Computed values

GaAl<sub>4</sub>As<sub>4</sub>Sb in R3m, -0.8% biaxial strain in the (0001) plane by DFT-PBE => a 4.096 Å, unit cell dimension c 50.79 Å, density ρ 4.048 g cm⁻³, average nearest-neighbor distance 2.498 Å, shortest center-to-vertex distance in the Sb coordination polyhedron 2.595 Å, maximum distance from Sb to its first-shell neighbors 2.679 Å
CrCS in Pmn21 by DFT-PBEsol => a 2.889 Å, b lattice parameter 5.221 Å, unit cell dimension c 4.273 Å, density ρ 4.950 g cm⁻³, average nearest-neighbor distance 1.799 Å, shortest center-to-vertex distance in the S coordination polyhedron 1.715 Å
Hf3Ta2Se8Te2 in P3m1, at 1 GPa by r²SCAN+D3(BJ) => a 3.655 Å, unit cell dimension c 31.23 Å, density ρ 8.200 g cm⁻³, average nearest-neighbor distance 2.654 Å, shortest center-to-vertex distance in the Ta coordination polyhedron 2.621 Å, maximum distance from Ta to its first-shell neighbors 2.622 Å
HfTiSe2Te2, sheet, +1.5% uniaxial strain along a shortest lattice vector by DFT-PBE => a 3.820 Å, b lattice parameter 6.500 Å, average nearest-neighbor distance 2.672 Å, thickness between the outermost atoms 3.332 Å, shortest center-to-vertex distance in the Hf coordination polyhedron 2.629 Å, maximum distance from Hf to its first-shell neighbors 2.912 Å
Cd4ZnTe5 in Cm, -0.5% biaxial strain in the (001) plane by DFT-PBEsol => a 14.89 Å, b lattice parameter 4.487 Å, unit cell dimension c 11.08 Å, density ρ 5.910 g cm⁻³, average nearest-neighbor distance 2.727 Å, shortest center-to-vertex distance in the Zn coordination polyhedron 2.625 Å
HfPdSe<sub>4</sub> in P2/m, +3% biaxial strain in the (100) plane by rev-vdW-DF2 => a 5.677 Å, b lattice parameter 3.865 Å, unit cell dimension c 6.354 Å, density ρ 7.159 g cm⁻³, average nearest-neighbor distance 2.602 Å, shortest center-to-vertex distance in the Hf coordination polyhedron 2.667 Å
beta-tridymite silica, +2% biaxial strain in the (0001) plane by DFT-PBEsol => a 5.364 Å, unit cell dimension c 8.460 Å, density ρ 1.893 g cm⁻³, average nearest-neighbor distance 1.620 Å, shortest center-to-vertex distance in the Si coordination polyhedron 1.611 Å, maximum distance from Si to its first-shell neighbors 1.629 Å; vs lab value: unstrained SiO2 (high tridymite, P63/mmc): density 2.2 g/cm³ (high-temperature form); unstrained SiO2 (tridymite, P63/mmc): a = 5.046, c = 8.256 Å
NbMoSe<sub>3</sub>Te in P3m1, +2% biaxial strain in the (0001) plane by r²SCAN+D3(BJ) => a 3.499 Å, unit cell dimension c 13.12 Å, density ρ 6.604 g cm⁻³, average nearest-neighbor distance 2.612 Å, shortest center-to-vertex distance in the Te coordination polyhedron 2.788 Å, maximum distance from Te to its first-shell neighbors 2.788 Å